DFT results

HSE06 gives MgZnSi2P4 in #82 (on the lattice of CdZnSi2P4) a computed band gap of 2.1 eV. evGW0@r²SCAN gives IrTaO4 in #109 a computed band gap of 2.3 eV. BLYP gives Na2GeMoN4 in I-4 (+0.8% uniaxial strain along [001]) a computed band gap of 1.7 eV. HSE06 gives TiHfGaAl in #47 (on the lattice of TiNbGaAl) a computed band gap of 0.0 eV. r²SCAN-L gives GeNb2GaSb2 in #115 a computed band gap of 0.0 eV. HSE06 predicts that Ba2Zn2Al in #12 has a computed band gap of 0.0 eV. r²SCAN+SOC predicts that V2Ir3In in #123 has a computed band gap of 0.0 eV. LDA predicts that Pb3ZnSTeSe2 in #38 (remark: doubtful: it relaxed to a cell whose proportions differ from the given one's by over 8%) has a computed band gap of 0.0 eV.